Simulation summary

At the r2SCAN+D4 level, Mg₂C₃ [#12] (+1.2% [001] uniaxial strain) shows a V/N of 10.8 Å³/atom.
At the r²SCAN level, CuAgHgSiTe₄ [#82] shows a V/N of 29.7 Å³/atom.
According to rVV10, In₂Ga₂STe₃ [#156] has a V/N of 31.9 Å³/atom.
According to r2SCAN+rVV10, Y2Ir6B [Fm-3m] has a V/N of 15.2 Å³/atom.